First-principles data

1. a-InGaZnO (In:Ga:Zn = 1:3:2), O atom (bonded to 1 In, 1 Ga and 1 Zn; 3.75 Å from the defect) at interstitial H (charge +1; as a hydroxyl; nearest metals Zn at 2.4 Å, In at 2.5 Å, Zn at 2.6 Å, Ga at 2.8 Å and Zn at 3.5 Å): HSE06 on r2SCAN geometries (remark: such values missed their lab check; a learned potential made the glass) ¹⁷O quadrupole coupling constant (C_Q) 5.56 MHz
2. polar Pca2₁ phase of HfO₂ with 6.25 cat.% Ca and 12.5 cat.% Nb, no applied stress, random alloy modelled by one Hf₂₆Nb₄Ca₂O₆₄ SQS, single-domain, axis convention: 1 the longest axis, 3 parallel to P on the fluorite-referenced branch: LDA (remark: not checked against measurements; linear only in small strains) stiffness matrix element C11 389 GPa, stiffness matrix element C22 398 GPa, stiffness matrix element C33 394 GPa, stiffness matrix element C23 139 GPa, stiffness matrix element C13 131 GPa, stiffness matrix element C12 157 GPa
3. gas-phase oxygen transfer Ru(cymene) + N2O → RuO(cymene) + N2, cymene: p-cymene: r2SCAN-D4//ωB97X-D3(BJ) (ωB97X-V for some structures) (remark: the same calculation in ωB97M-V missed its lab check on activation energies; a far lower saddle may exist) enthalpy change from the isolated reactants to the transition state of step 2 of 2 on the S = 1 surface at 298 K -110.3 kJ/mol
4. sublimation 1/2 Mn2(C4H14NSi2)4(s) → MnC8H28N2Si4(g) (C4H14NSi2 has SMILES C[SiH](C)[N-][SiH](C)C), P-1 phase, molecular solid, 1 formula unit in each primitive cell: r2SCAN+rVV10//rev-vdW-DF2 (remark: the same calculation in rev-vdW-DF2 missed its lab check on differences between like compounds; the crystal's bond lengths may be wrong, to judge by measurements) sublimation enthalpy ΔH_sub at 298 K 179.7 kJ/mol
5. (101) surface of α-cristobalite SiO₂ with 4.9 Q³ silanols/nm², band of the O-H stretch of hydrogen-bonded OH bonded to Hf and Si (one mode per cell) at the reacting site before the step O-HfCl3* + iPrOH → O-HfCl2(OiPr)* + HCl (earlier: HfCl4 binds at O-H and loses Cl as HCl), simulation cell of 1.6 nm²: r2SCAN+rVV10 (remark: such values missed their lab check in r2SCAN+rVV10; rough for a hydrogen-bonded group) Morse estimate of the anharmonic vibrational wave number 3326 1/cm
6. MoN (Pnma), Zn on N's site: RPBE on r2SCAN geometries (remark: not checked against measurements; the perfect host can distort, which makes this less sure) dissolution energy of Zn with bulk Zn and N₂ as reference states 4.68 eV
7. H in place of one Mo atom 1.5 Å below the Si-terminated Mo3Si(110) surface, H sits at the side of the vacancy, whose formation is included: r2SCAN+rVV10 on rescaled rev-vdW-DF2 geometries (remark: the same calculation in rev-vdW-DF2 missed its lab check on pure metals) substitution energy of H for Mo, H from gaseous ½ H₂, Mo returned to solid Mo 2.02 eV, segregation energy relative to the equivalent site 4.1 Å below the surface (negative if this site is favored) -0.22 eV
8. 2H-AlN, H–Li defect pair (Hᵢ–Li_Al), charge -1, C3v symmetry, local vibrational mode: the highest of 2, mainly a stretch of N-H: r2SCAN fraction of the mode's kinetic energy localized on the defect's H atom 0.94, mode kinetic energy fraction on N at 1.01 Å from the defect's H 0.06, inclination to the c axis of the motion of the hydrogen atom in the defect 0 deg
9. amorphous In-Zn oxide (In:Zn = 1:2), O atom (bonded to 2 In and 2 Zn; 2.54 Å from the defect) at an O vacancy (charge +2; the missing O was bonded to 2 In and 2 Zn; nearest metals Zn at 1.9 Å, In at 1.9 Å, Zn at 2.0 Å, In at 2.5 Å and Zn at 3.0 Å): HSE06 on r2SCAN geometries (remark: such values missed their lab check; a learned potential made the glass; the sign means little, as η is near 1) ¹⁷O quadrupole coupling constant (C_Q) -2.18 MHz
10. monoclinic HfO2 (P21/c), Ti on Hf's site next to a vacancy of O, on the O site with 3 Hf neighbours at a mean 2.08 Å, net spin 1 μB at charge +1 and 2 μB at charge 0: DD-r2SCAN (remark: the host also self-traps holes; such values missed their lab check) vertical emission energy for recombination of a valence band hole with the defect in charge state 0 3.49 eV, vertical optical ionization energy, hole to the valence band, initial charge state +1 5.68 eV
11. a shorted capacitor of wurtzite Al0.67Sc0.33N (0001) between Mo(110) electrodes, 8 cation planes thick, ordered alloy with zigzag chains of the rarer cation, bcc Mo strained to fit the film, abrupt single-domain model, with Hf in place of all the outermost cations at its top interface, polarized toward the top interface: PBEsol on r2SCAN+rVV10 geometries (remark: not checked against measurements) Ez in the film (+z along the out-of-plane polarization) 0.6 MV/cm
12. H₃PO₄-promoted Si–O bond cleavage by water in the aluminum silicate cluster SiF₃-OAl(OH)₂(H₂O) in aqueous solution, 3 additional explicit H₂O, etchant at 1 mol L⁻¹, associative reaction path: PBE0-D3(BJ)/SMD//B3LYP-D4 (remark: this method missed its lab check; includes the metal's uptake of water; the metal may hold too few waters; forms with a further bridge, which can be much lower, were left out) ΔGRC relative to isolated reactants (T = 25 °C) -35.2 kJ/mol, ΔG at 25 °C from the separated reactants to the first transition state (Si–O bond formation with hydrogen transfer) 0.4 kJ/mol, ΔG(INT1, adduct) at 25 °C relative to separated reactants -21.0 kJ/mol, G(TS2) − G(separated reactants) for the Si–O bond-forming and H-transfer step at 25 °C 20.3 kJ/mol, ΔG of the second intermediate vs. separated reactants (adduct, 25 °C) -16.6 kJ/mol, relative free energy ΔG of the adduct INT3 at 25 °C with the separated reactants as reference -13.6 kJ/mol
13. bare molybdenum (110) substrate, band of the bend of CH bonded to two C and two Mo (mixed with the bend of CH bonded to two C and Mo; C-C stretch of CH bonded to two C and Mo; the 3rd highest in wavenumber of 5 such; one mode per cell) at the reacting site after the step C5H5* → C5H4* + H* (earlier: Cp is adsorbed alone), simulation cell of 1.1 nm²: PBEsol (remark: not checked against measurements; the product may have lower forms) integrated IR absorption intensity per cell, polarised along the surface normal 2.9 km/mol
14. 4H-SiC (P63mc), Ga on Si's site next to Si on C's site, 4H polytype, charge 0, Cs symmetry, local vibrational mode: the 2nd highest of 2, in a phonon gap: PBEsol at r2SCAN's lattice (remark: its lab check passed, but had no case like this) mode frequency (harmonic) 638 1/cm
15. NiAl (Pm-3m, cubic), sheared along [001] on (110) with all other stress components relaxed to a constant 2 GPa hydrostatic tension, stress and strain in excess of their hydrostatic values: RPBE (remark: past the first instability in r2SCAN) shear stress based on instantaneous area at a shear strain γ of 21% 13.8 GPa, shear stress based on instantaneous area at a shear strain γ of 24.5% 13.9 GPa, shear stress based on instantaneous area at a shear strain γ of 28% 13.5 GPa
16. bare (111) surface of Cu₂O, etch step CH2F2(g) → CH2F (on 1 Cu) + F (on 1 Cu), with the surface's Cu-Cu and Cu-Cu formed (CH2F2 breaking its C-F bond), in-plane cell area of 1.24 nm²: r2SCAN+rVV10 (remark: the saddle covers only a later part of the step; the surface is metastable, as it has a lower form) scissile F–C bond length in the transition structure 2.05 angstrom, lower limit of the transition-state imaginary vibrational frequency 305 1/cm
17. beta-Ga2O3 (C2/m), Be on Ga's site next to C on O's site, charge +1, at a 4-fold site of Ga, 4-fold site of Ga and a 3-fold site of O, C1 symmetry, local vibrational mode: the highest of 3, mainly a stretch of O-C: r2SCAN (remark: its lab check passed, but had no case like this) harmonic isotopic shift Δν relative to ¹²C on ¹³C labeling of the defect's C atom -32.6 1/cm, Δω_harm (¹⁶O → ¹⁸O at an O site 1.27 Å from the defect C) -31.8 1/cm
18. an antiparallel bilayer of MgBr2 on GaSe in AbbA BaC stacking, sites lettered from the bottom, anions in capitals, strained to a common lattice: HSE06-D3(BJ) on r2SCAN+rVV10 geometries (remark: not checked against measurements) change in electrostatic potential from the bottom vacuum to the top vacuum 83.4 mV
19. amorphous ZrO2 on amorphous Al2O3, Al atom (bonded to 5 O at 1.78 to 1.96 Å; 3.5 Å from the defect's centre; 2.3 Å into the amorphous Al2O3 from the interface) at interstitial H (charge +1; 1.8 Å into the amorphous Al2O3 from the interface) in a stack: HSE06 ΔSCF (remark: atoms' shifts narrowly missed their lab check; one small model of the interface; the frozen core made Al's shifts 12% off in test molecules) ΔBE(Al 2p) vs. the interior mean of defect-free amorphous Al₂O₃ 0.41 eV
20. hydroxylated (0001) slab of hexagonal La₂O₃ (OH coverage: 10.0 nm⁻²), surface O atom (bonded to H and 2 La, and to Zr of the adsorbate; level with the adsorbate-free surface's top heavy atom) beside the adsorbed product of the step O-Zr(NMe2)3* + H2O → O-Zr(NMe2)2(OH)* + HNMe2 (earlier: Zr(NMe2)4 binds at O-H and loses NMe2 as HNMe2), surface concentration Γ = 0.83 nm⁻²: HSE06 ΔSCF on r2SCAN+rVV10 geometries (remark: its lab check passed, but had no case like this; one of several forms of this termination; the surface is metastable, as it has a lower form; the substrate's O line converged slowly; the product may have lower forms; a little less sure, as it converged slowly) binding energy offset of the oxygen 1s photoemission peak from the substrate's own peak 2.70 eV
21. amorphous Ta₂O₅ with a surface OH density of 4.7 nm⁻², etch step *Ta + *OH + HCl(g) + H2O(g) → *Ta-Cl + H2O(g) + H2O(g) (HCl turning OH into H2O, with H2O as the proton's relay), r(Ta–O) 1.90, 1.90, 1.90, 2.04, 2.09 and 2.10 Å in the initial state, 1.27 nm² cell: rev-vdW-DF2//r2SCAN+rVV10 (remark: not checked against measurements; a higher saddle may lie on the way; one patch of a glass that a learned potential made; the saddle covers only a later part of the step; the saddle covers only part of the step; the surface is metastable, as it has a lower form) energy barrier for the back reaction from the adsorbed product complex 0.07 eV
22. Ta (P4₂/mnm, tetragonal), interstitial He (Heᵢ) diffusion, direction of slowest transport, nearly the same in all directions: RPBE + harmonic transition-state theory on rescaled r2SCAN geometries and vibrations (remark: not checked against measurements) log10 of the diffusion coefficient in m²/s at 100 °C -12.9, log10 of the diffusion coefficient in m²/s at 400 °C -9.9, log10 of the diffusion coefficient in m²/s at 800 °C -8.7, diffusion activation energy Q (from the slope of the Arrhenius plot at 400 °C) 0.45 eV, base-10 logarithm of the Arrhenius prefactor for diffusion in m²/s at 400 °C -6.5
23. gaseous IrCp(vtms)⁺, doublet, cation of: (cyclopentadienyl)(vinyltrimethylsilane)iridium: ωB97X-D3(BJ) shortest Ir–C bond length (central atom to ligand) 2.120 angstrom, largest Ir–C separation between centre and ligand 2.238 angstrom, Cp-Ir-vtms angle 136 degrees
24. wurtzite AlN co-doped with Mg (16.7% of cation sites) and Zr (16.7% of cation sites), (0001) film, -3% biaxial strain, one Al₃₂Mg₈Zr₈N₄₈ SQS, lowest-barrier unconstrained switching path found, 48 f.u.: HSE06 on r2SCAN+rVV10 geometries (remark: not checked against measurements) ferroelectric switching energy barrier 65.6 meV per formula unit